DFT-r2SCAN predicts that NaLi2B2O4F in Ibam has a volume per atom of 10 Å³/atom.
DFT-r2SCAN predicts that Ir2HfSi in P6_3/mmc has a mass density of 15.38 g/cc, an E_coh of 7.24 eV/atom and a density of states at the Fermi level of 0.58 per eV per atom.
DFT-HSE06 predicts that Na3AlS3 in C2 has a theoretical band-gap energy of 4.0 eV.
DFT-HSE06 gives Li3SbSe4 in I-42m a volume per atom of 25 Å³/atom.
DFT-r2SCAN gives MnCo2Pt in I4/mmm a mass density of 11.63 g/cc, an energy above the lowest-energy combination of other phases of 225 meV per atom, an E_coh of 4.75 eV/atom and a density of states at the Fermi level of 0.74 per eV per atom.
r2SCAN fit to orders gives Li3MnIrO5 in C2/m (transition: Néel) a θ_CW (fit to energies of magnetic configurations) of -17 K.
DFT-HSE06 predicts that Sr2BiVO6 in Cmc2_1 has a theoretical E_g^dir of 4.19 eV.
DFT-PBE predicts that Cs2PrSbSe in C2/m has a mass density of 4.00 g/cc and an energy above the lowest-energy combination of other phases of 115 meV per atom.
r2SCAN+rVV10 predicts that CsLa2I5 in C2/m has an E_f of -1.6 eV/atom.
DFT-r2SCAN gives Mn2GeO6 in P2_1/c an E_f of -1.9 eV/atom.
DFT-r2SCAN gives NaBa2N in P63/mmc an E_f of -0.4 eV/atom.
DFT-r2SCAN predicts that MgRh3 in Pm-3m has an E_f of -0.2 eV/atom.
DFT-PBE gives tetragonal spinel cobalt manganite a volume per atom of 11 Å³/atom.
r2SCAN+U gives V8O9 in P-1 a magnetic moment per atom of 0.0 μB per atom.
DFT-r2SCAN gives ErRe2Si2 in Pmmn (remark: 4f moments left out) a magnetic moment per atom of 0.0 μB per atom.
When K2FeF5 (orthorhombic, Pn2_1a, Pna21) is measured, the density is 3.16 g/cm³ (measured density). r2SCAN+U predicts that K2FeF5 in Pnma has a mass density of 3.18 g/cc and an energy above the lowest-energy combination of other phases of -15 meV per atom.
DFT-PBE predicts that U3Co3Sb4 in I-43d has a magnetic moment per atom of 0.3 μB per atom.
r2SCAN+rVV10 predicts that HgTi4WF4 in Cm has a magnetic moment per atom of 0.1 μB per atom.
DFT-r2SCAN gives GaIrO4 in Cmmm (non-spin-polarized) an E_f of -1.3 eV/atom.
r2SCAN+rVV10 predicts that Nb2AlC MAX phase has a magnetic moment per atom of 0.0 μB per atom.
DFT-PBE gives ThPt3B in P4mm an E_f of -0.9 eV/atom.
HSEsol predicts that Li2HgCl4 in I-42m has a theoretical E_g^dir of 4.41 eV, a theoretical E_g (with SOC) of 4.38 eV, a mass density of 3.45 g/cc and an energy above the lowest-energy combination of other phases of 34 meV per atom.
DFT-HSE06 gives K2NiMnTe3 in Cm a theoretical E_g^dir of 1.32 eV.
DFT-HSE06 predicts that zinc phosphorus trisulfide in C2/m has an E_f of -0.5 eV/atom.